DFT results

We ran transition-state theory on r²SCAN+rVV10 on isopropoxodimethylaluminium adsorbed on a full inhibitor layer of aniline (bound by aniline + OH* → C6H6N* + H2O; 4.5 per nm²) on amorphous Al2O3 with 7.2 OH per 100 Å² of surface (10 Pa gas pressure, 1.11 nm² cell) (remark: not checked against measurements; one patch of a glass that a learned potential made; the slab has a lower form; with estimated vibrations) and found that its log10 of the equilibrium fractional coverage by the intact molecule, ignoring reactions (250 °C) is -9.2. When tricarbonyl(trimethylenemethane)ruthenium adsorbed on a full inhibitor layer of butanoic acid (bound by nPrCOOH + OH* → C4H7O2* + H2O; 3.4 per nm²) on amorphous SiO2 with 4.1 OH per nm² (1.45 nm² cell, gas at 10 Pa) is calculated with transition-state theory on r²SCAN+rVV10 (remark: not checked against measurements; one patch of a glass that a learned potential made; the slab has a lower form; with estimated vibrations), the log10 of the equilibrium fractional coverage by the intact molecule, ignoring reactions (250 °C) is -7.8. We ran transition-state theory on rev-vdW-DF2//r²SCAN+rVV10 on bis(acetylacetonato)dicarbonylruthenium adsorbed on W (110), bare (10 Pa gas pressure, 1.48 nm² cell) (remark: this method missed its lab check on desorption; crowded by its periodic images; the adsorbed molecule has a nearly broken bond) and found that its log10 of the equilibrium fractional coverage by the intact molecule, ignoring reactions (250 °C) is 0.0. When tetrakis(dimethylamido)titanium adsorbed on a full inhibitor layer of butanethiol (bound by BuSH → C4H9S* + ½ H2; 5.7 per nm²), less one molecule per cell, on Ru (0001), bare (10 Pa gas pressure, 1.57 nm² cell) is calculated with transition-state theory on rev-vdW-DF2//r²SCAN+rVV10 (remark: not checked against measurements; with estimated vibrations), the log10 of the equilibrium fractional coverage by the intact molecule, ignoring reactions (250 °C) is -10.4. When (dimethylamino)trimethylsilane adsorbed on aminated monoclinic HfO2(001), with 3.8 bridging NH2 and 3.8 bridging OH per nm² (1.06 nm² cell, gas at 10 Pa) is calculated with transition-state theory on optB88-vdW//r²SCAN+rVV10 (remark: not checked against measurements; the slab has a lower form), the log10 of the equilibrium fractional coverage by the intact molecule, ignoring reactions (250 °C) is -6.3. We ran transition-state theory on HSE06-D3(BJ)//r²SCAN+rVV10 on tetrakis(dimethylamido)hafnium adsorbed on a full inhibitor layer of CF3COOH (bound by CF3COOH + NH2* → C2O2F3* + NH3; 3.4 per nm²) on non-crystalline Si3N4 with 4.3 surface NH2 and 4.3 surface NH per square nanometer (10 Pa gas pressure, 1.16 nm² cell) (remark: not checked against measurements; one patch of a glass that a learned potential made; the slab has a lower form; with estimated vibrations) and found that its log10 of the equilibrium fractional coverage by the intact molecule, ignoring reactions (250 °C) is -10.4. When tricarbonyl(cycloheptatriene)molybdenum adsorbed on Mo (110), bare (10 Pa gas pressure, 1.12 nm² cell) is calculated with transition-state theory on rev-vdW-DF2//r²SCAN+rVV10 (remark: this method missed its lab check on desorption; the adsorbed molecule has a nearly broken bond), the log10 of the equilibrium fractional coverage by the intact molecule, ignoring reactions (250 °C) is 0.0. When tetrakis(dimethylamido)hafnium adsorbed on a full inhibitor layer of diethyl sulfide (bound by Et2S → C4H9S* + ½ H2; 2.7 per nm²) on Cu (111), bare (10 Pa gas pressure, 1.48 nm² cell) is calculated with transition-state theory on r²SCAN+rVV10 (remark: not checked against measurements; with estimated vibrations), the log10 of the equilibrium fractional coverage by the intact molecule, ignoring reactions (250 °C) is -8.8.